Calculated properties

formula	symmetry	system	theory	remark	result
Ti3NbSi2Ge2	Pmmm	at 4 GPa	r²SCAN	-	distance from titanium to the furthest atom in its first coordination sphere 2.948 Å; volumetric strain -2.823 %
δ-Al3Ni2	-	-	MACE-MPA-0 (machine-learned potential)	-	atomic volume 13.9 Å^3/atom
Hg2ZnS2Se	Imm2	-	GGA-PBE	doubtful: the gap is so narrow that the bands may be crossed or inverted	calculated minimum direct band gap 0.109 eV
Ti-Rh compound Ti2Rh	I4/mcm	-	revTPSS	-	E_f -0.40 eV atom⁻¹
PtNi3Ge2Si2	Pm	-1.5% uniaxial strain along [001]	GGA-PBE	-	distance from nickel to the furthest atom in its first coordination sphere 2.945 Å; average transverse strain 0.483 %
ScAlSi2O7	C2	-0.75% biaxial strain in the (100) plane	GLLB-SC	-	calculated minimum direct band gap 8.129 eV
rutile MgF2	P42/mnm	-0.8% uniaxial strain along [110]	r²SCAN	-	conduction-band effective mass 0.53 m₀
DyMn2C2 (dysprosium manganese carbide)	Fddd	-	GGA-PBE	-	E_f -0.29 eV atom⁻¹
ordered NbMoS2.5Se1.5	-	two-dimensional structure	GFN1-xTB (tight binding)	-	density of electronic states g(E) within roughly 0.2 eV on either side of the Fermi level 0.826 states/eV per atom
Sc4Al3N7	Immm	+2.4% biaxial strain in the (001) plane	GGA-PBEsol	-	calculated minimum direct band gap 0.882 eV
RhO2	-	sheet, +1% biaxial strain in its plane	GGA-PBE	-	vacuum work function 6.95 eV
ordered In0.5GaAl0.5O3	R3	+1% uniaxial strain along [0001]	GGA-PBE	-	a-axis length 5.108 Å; cell length c 13.88 Å; mass density 5.990 g cm⁻³; ⟨dNN⟩ 1.951 Å; shortest O–neighbor distance in the first coordination shell 1.892 Å; distance from oxygen to the furthest atom in its first coordination sphere 2.151 Å